Simulation summary

bare (111) face of copper, tetrakis(dimethylamido)zirconium adsorbed, 0.88 nm² surface unit cell, gas-phase pressure of 10 Pa; transition-state theory on r2SCAN+rVV10 (remark: crowded by its periodic images); log10(θ) at adsorption-desorption equilibrium for the intact molecule, 250 °C, reactions ignored -0.1
pristine amorphous Al2O3, (dimethylamino)trimethylsilane adsorbed, 1.11 nm² surface unit cell, gas-phase pressure of 10 Pa; transition-state theory on rev-vdW-DF2//r2SCAN+rVV10 (remark: this method missed its lab check on desorption; one patch of a glass that a learned potential made); log10(θ) at adsorption-desorption equilibrium for the intact molecule, 250 °C, reactions ignored -0.1
amorphous Si3N4, surface groups: 4.3 NH2/nm² + 4.3 NH/nm², Mo(CO)6 adsorbed on a full inhibitor layer of acetic acid (bound by AcOH + NH2* → C2H3O2* + NH3; 4.3 per nm²), less one molecule per cell,, 1.16 nm² surface unit cell, gas-phase pressure of 10 Pa; transition-state theory on ωB97M-V//r2SCAN+rVV10 (remark: not checked against measurements; one patch of a glass that a learned potential made; the slab has a lower form; with estimated vibrations); log10(θ) at adsorption-desorption equilibrium for the intact molecule, 250 °C, reactions ignored -6.9
a-SiO2 surface terminated by 4.1 Si-CH3 nm⁻², MoCl5 adsorbed, 1.45 nm² surface unit cell, gas-phase pressure of 10 Pa; transition-state theory on rev-vdW-DF2//r2SCAN+rVV10 (remark: not checked against measurements; one patch of a glass that a learned potential made; the slab may have a lower form); log10(θ) at adsorption-desorption equilibrium for the intact molecule, 250 °C, reactions ignored -9.1
bare (110) face of molybdenum, bis(ethylbenzene)molybdenum adsorbed on a full inhibitor layer of 3-hexyne (bound by hexyne → C6H9* + ½ H2; 3.3 per nm²), 1.54 nm² surface unit cell, gas-phase pressure of 10 Pa; transition-state theory on optB88-vdW//r2SCAN+rVV10 (remark: not checked against measurements; a structure isn't fully relaxed; with estimated vibrations); log10(θ) at adsorption-desorption equilibrium for the intact molecule, 250 °C, reactions ignored -5.6
AlN(0001), with NH2 on three in four of the top Al atoms and NH3 on the rest, tetrakis(dimethylamido)molybdenum adsorbed, 1.00 nm² cell, gas at 10 Pa; transition-state theory on optB88-vdW//r2SCAN+rVV10 (remark: not checked against measurements; the polar slab has an unscreened field); log10(θ) at adsorption-desorption equilibrium for the intact molecule, 250 °C, reactions ignored -6.1
bare (0001) face of ruthenium, TiCl4 adsorbed on a full inhibitor layer of acetic acid (bound by AcOH → C2H3O2* + ½ H2; 7.6 per nm²), 1.57 nm² surface unit cell, gas-phase pressure of 10 Pa; transition-state theory on rev-vdW-DF2//r2SCAN+rVV10 (remark: not checked against measurements; the adsorbed precursor is ionized, so this holds only at about one per cell; with estimated vibrations); log10(θ) at adsorption-desorption equilibrium for the intact molecule, 250 °C, reactions ignored -7.0
O-covered TiN(111) (1 ML O in the sites the next N layer would occupy), 1/3 of the O carrying H, HfCl4 adsorbed on a full inhibitor layer of trimethoxy(propyl)silane (bound by Si(nPr)(OMe)3 + H* → SiC5H13O2* + CH4O; 1.8 per nm²), 1.62 nm² surface unit cell, gas-phase pressure of 10 Pa; transition-state theory on optB88-vdW//r2SCAN+rVV10 (remark: not checked against measurements; with estimated vibrations); log10(θ) at adsorption-desorption equilibrium for the intact molecule, 250 °C, reactions ignored -6.1
a-WO3 surface (4.1 OH nm⁻²) representing the native oxide of tungsten, bis(cyclopentadienyl)ruthenium adsorbed, 1.46 nm² surface unit cell, gas-phase pressure of 10 Pa; transition-state theory on HSE06-D3(BJ)//r2SCAN+rVV10 (remark: not checked against measurements; one patch of a glass that a learned potential made); log10(θ) at adsorption-desorption equilibrium for the intact molecule, 250 °C, reactions ignored -5.3
bare (110) face of tungsten, tricarbonyl(trimethylenemethane)ruthenium adsorbed on a full inhibitor layer of acetylacetone (enol) (bound by Hacac → C5H7O2* + ½ H2; 2.7 per nm²), 1.48 nm² surface unit cell, gas-phase pressure of 10 Pa; transition-state theory on rev-vdW-DF2//r2SCAN+rVV10 (remark: not checked against measurements; with estimated vibrations); log10(θ) at adsorption-desorption equilibrium for the intact molecule, 250 °C, reactions ignored -10.7
bare NiSi(010), in the setting Pnma, whose b is the shortest axis, aniline adsorbed, 1.13 nm² cell, gas at 10 Pa; transition-state theory on r2SCAN+rVV10 (remark: not checked against measurements; the slab has a lower form); log10(θ) at adsorption-desorption equilibrium for the intact molecule, 250 °C, reactions ignored 0.0
amorphous Si2N2O slab bearing NH2 (1.7 nm⁻²), OH (3.4 nm⁻²) and NH (3.4 nm⁻²), MoO2Cl2 adsorbed on a full inhibitor layer of (dimethylamino)trimethylsilane (bound by SiMe3(NMe2) + H* → SiC3H9* + C2H7N; 2.5 per nm²), 1.18 nm² surface unit cell, gas-phase pressure of 10 Pa; transition-state theory on rev-vdW-DF2//r2SCAN+rVV10 (remark: not checked against measurements; one patch of a glass that a learned potential made; the slab has a lower form; with estimated vibrations); log10(θ) at adsorption-desorption equilibrium for the intact molecule, 400 °C, reactions ignored -10.6
wurtzite CoO(0001) with 5.7 bridging OH per nm² (a model of cobalt's native oxide), acetylacetone (enol) adsorbed, 1.40 nm² cell, gas at 10 Pa; transition-state theory on rev-vdW-DF2//r2SCAN+rVV10 (remark: not checked against measurements; this method nearly closes the oxide's gap); log10(θ) at adsorption-desorption equilibrium for the intact molecule, 250 °C, reactions ignored -8.7
OH- and H-passivated Si(100)-(2×1) with one of each on every dimer and the OH groups lined up on a single side of the row, MoO2Cl2 adsorbed, 1.18 nm² surface unit cell, gas-phase pressure of 10 Pa; transition-state theory on rev-vdW-DF2//r2SCAN+rVV10 (remark: not checked against measurements); log10(θ) at adsorption-desorption equilibrium for the intact molecule, 250 °C, reactions ignored -6.9
amorphous HfO2 film surface with an areal OH density of 6.7/nm², tetrakis(tert-butoxo)hafnium adsorbed on a full inhibitor layer of bis(dimethylamino)dimethylsilane (bound by SiMe2(NMe2)2 + H* → SiC4H12N* + C2H7N; 1.7 per nm²), 1.19 nm² surface unit cell, gas-phase pressure of 10 Pa; transition-state theory on rev-vdW-DF2//r2SCAN+rVV10 (remark: not checked against measurements; crowded by its periodic images; one patch of a glass that a learned potential made; with estimated vibrations); log10(θ) at adsorption-desorption equilibrium for the intact molecule, 250 °C, reactions ignored -9.0
hydroxylated monoclinic ZrO2(-111) facet bearing 4.5 bridging OH groups per square nanometer, HfCl4 adsorbed on a full inhibitor layer of butanal (bound by butanal + H* → C4H9O*; 3.0 per nm²), less one molecule per cell,, 1.33 nm² surface unit cell, gas-phase pressure of 10 Pa; transition-state theory on rev-vdW-DF2//r2SCAN+rVV10 (remark: not checked against measurements; with estimated vibrations); log10(θ) at adsorption-desorption equilibrium for the intact molecule, 250 °C, reactions ignored 0.0
amorphous Ta2O5 slab with a surface OH density of 4.7 nm⁻² bearing the O-Ru(CO)3(tmm·H)* species from addition of Ru(tmm)(CO)3 to O-H*, H2 adsorbed, 1.27 nm² surface unit cell, gas-phase pressure of 10 Pa; transition-state theory on r2SCAN+rVV10 (remark: not checked against measurements; one patch of a glass that a learned potential made; the slab has a lower form); log10(θ) at adsorption-desorption equilibrium for the intact molecule, 250 °C, reactions ignored -5.3
H/Ge(100)-(2×1) at one H per dimer atom, (dimethylamino)trimethylsilane adsorbed, 1.28 nm² surface unit cell, gas-phase pressure of 10 Pa; transition-state theory on rev-vdW-DF2//r2SCAN+rVV10 (remark: not checked against measurements); log10(θ) at adsorption-desorption equilibrium for the intact molecule, 250 °C, reactions ignored -9.3
bare C54-TiSi2(001) slab, HfCl4 adsorbed on a full inhibitor layer of bis(dimethylamino)dimethylsilane (bound by SiMe2(NMe2)2 → SiC4H12N* + C2H6N*; 1.3 per nm²), 1.57 nm² surface unit cell, gas-phase pressure of 10 Pa; transition-state theory on rev-vdW-DF2//r2SCAN+rVV10 (remark: not checked against measurements; it binds more strongly between the inhibitors; the slab has a lower form; with estimated vibrations); log10(θ) at adsorption-desorption equilibrium for the intact molecule, 250 °C, reactions ignored -11.6
Cu2O(100) surface bearing 5.6 bridging OH groups per nm², representing the native oxide of copper, (cyclopentadienyl)tris(dimethylamido)hafnium adsorbed, 1.43 nm² surface unit cell, gas-phase pressure of 10 Pa; transition-state theory on optB88-vdW//r2SCAN+rVV10 (remark: not checked against measurements); log10(θ) at adsorption-desorption equilibrium for the intact molecule, 250 °C, reactions ignored -4.2
bare NiAl(110), tetrakis(dimethylamido)hafnium adsorbed, 0.92 nm² cell, gas at 10 Pa; transition-state theory on optB88-vdW//r2SCAN+rVV10 (remark: not checked against measurements; crowded by its periodic images); log10(θ) at adsorption-desorption equilibrium for the intact molecule, 250 °C, reactions ignored 0.0